Simulation summary

crystal & case & functional & remark & molecular adsorption energy (negative if bound) [eV] \\
\hline
a-HfO2 (6.7 OH nm⁻²) bearing Mo(cht)(CO)2* from Mo(cht)(CO)3 → Mo(cht)(CO)2* + CO & H2 adsorbed, 1.19 nm² cell & rev-vdW-DF2//r2SCAN+rVV10 & not checked against measurements; one patch of a glass that a learned potential made; the precursor's own reaction is doubtful; the reference surface relaxed to a lower form & -0.10 \\